First-principles data

At the r²SCAN on HSE06 geometries level, Co_i in corundum (Al2O3) (charge +1, spin 1, about S6 symmetry, nucleus: Co with 6 O at 2.05 Å and 2 Al at 2.18 Å, part of the defect and with the most spin) shows a ∫(ρ↑ − ρ↓) dV over the atom's Voronoi cell of 1.806 electrons.
At the G0W0@ωB97X-D3(BJ)//ωB97X-D3(BJ) level, gaseous Fe(C6H6)(C4H6) (name: (benzene)(butadiene)iron) (remark: not checked against measurements) shows a binding energy of occupied level 13, counted from the highest, with levels of like energy grouped of 15.2 eV, a binding energy of occupied level 14, counted from the highest, with levels of like energy grouped of 16.1 eV, a binding energy of occupied level 15, counted from the highest, with levels of like energy grouped of 16.2 eV, a binding energy of occupied level 16, counted from the highest, with levels of like energy grouped of 16.9 eV, a binding energy of occupied level 17, counted from the highest, with levels of like energy grouped of 18.0 eV and a binding energy of occupied level 18, counted from the highest, with levels of like energy grouped of 19.7 eV.